Ge1 Si3 (P-4m2), K on the Ge site (KGe), an ordered alloy / r²SCAN (remark: this charge state isn't settled) / shortest K–Si separation, defect charge +1 2.95 Å / K displacement from the ideal lattice site, charge state +1 1.20 Å / shortest K–Si separation, defect charge -1 3.05 Å / K displacement from the ideal lattice site, charge state -1 1.12 Å
the reaction MoO* → Mo* + O* on Mo(110) / harmonic transition-state theory on rev-vdW-DF2 (remark: this method missed its lab check on barriers) / log10 k_fwd (s⁻¹) at 200 °C 10.4 / log10 k_fwd (s⁻¹) at 300 °C 10.7 / log10 k_fwd (s⁻¹) at 400 °C 11.0 / log10 of the reverse rate constant in s⁻¹ at 300 °C, per site at unit coverages 6.6
F_O in amorphous In-Ga-Zn-O (In:Ga:Zn = 10:1:1), charge +1, as a fluoride ion, with F bonded to In at 2.19 Å, In at 2.30 Å, In at 2.58 Å / r²SCAN (remark: a learned potential made the glass) / largest harmonic vibrational wavenumber with only the defect atoms free to move 339 cm⁻¹ / q_Bader of that F -0.81 e
surface reaction RhH(PF3)3* → Rh(PF3)3* + H* on the Si-terminated MnP-type RhSi(011) surface (axes b < a < c) / harmonic transition-state theory on optB88-vdW//rev-vdW-DF2 (remark: the same calculation in rev-vdW-DF2 missed its lab check on barriers) / log10 k_fwd (s⁻¹) at 200 °C 13.0 / log10 k_fwd (s⁻¹) at 300 °C 13.0 / log10 k_fwd (s⁻¹) at 400 °C 13.0 / log10 of the reverse rate constant in s⁻¹ at 300 °C, per site at unit coverages 9.9